a lone platinum adatom on the graphene surface was studied in transition-state theory on PBEsol with r2SCAN+rVV10's prefactor (remark: the same calculation in r2SCAN+rVV10 missed its lab check on barriers; only a scale, as the barrier is under 3 kT), where its adatom hop rate per path along the easy diffusion direction at 400 °C equals 1.3e+11 s⁻¹.
The etch reaction ScF3(s) + CO(g) → ScF3(CO)(g) of bulk ScF3 [Pm-3m] was studied in HSE06-D3(BJ)//r2SCAN+rVV10 (remark: only r2SCAN+rVV10 has a lab check's verdict), where its energy change of the overall reaction per etched atom equals 3.11 eV.
Within ωB97M-V//r2SCAN+rVV10, the reaction Zr(hfac)4* → Zr vacancy + Zr(hfac)4(g) at a top Zr atom (originally bonded to 6 F) on ZrF4(-111) in the β phase (1.80 nm² cell) (remark: not checked against measurements; crowded by its periodic images) is found to have an energy cost of releasing the etch product from the surface into the gas phase of 1.07 eV.
TiI4 on bare NiSi(010), Miller indices referred to the Pnma cell with b as the short axis (coverage 0.89 per nm², intact) was studied in r2SCAN+rVV10 (remark: partly dissociated, with a bond stretched by over 18%; the thin slab distorts; the surface is metastable, as it has a lower form; at best metastable, as a reacted form is lower in r2SCAN+rVV10), where its net QTAIM charge of the adsorbate equals -0.15 e and its ΔWF on adsorption equals 0.02 eV.